First-principles data

* CaPdSb2O6 [R3]: MACE-MPA-0 (machine-learned potential) volume per atom 15.2 Å³/atom
* BaZnGaSn2 [I-4m2]: PET-MAD-S 1.6 (machine-learned potential) formation energy per atom -0.44 eV per atom
* Ag<sub>2</sub>CuAl [Imm2], in the unit cell of Ag<sub>2</sub>CuIn: GGA-PBEsol λ<sub>ep</sub> 0.541, electron mean free path at 300 K 9.798 nm
* NiAl<sub>4</sub>Ga [P4/mmm]: r²SCAN calculated bandgap energy 0.00 eV
* Sn2GeSi [Pmm2]: GGA-PBEsol bulk modulus B 56 GPa
* Ca<sub>3</sub>S<sub>2</sub>Se [P-3m1], -3.6% equibiaxial strain in (10-10): r²SCANh calculated smallest valence-to-conduction band gap at the same k-point 3.709 eV
* In<sub>4</sub>AlGaP<sub>2</sub>As<sub>4</sub> [Cm], -0.75% equibiaxial strain in (001): r²SCAN frequency of the lowest Γ-point optical mode (negative values denote imaginary frequencies) 45.41 cm⁻¹
* ZrTiPbS<sub>2</sub> [Cmcm]: HSE12s volume per atom 20.6 Å³/atom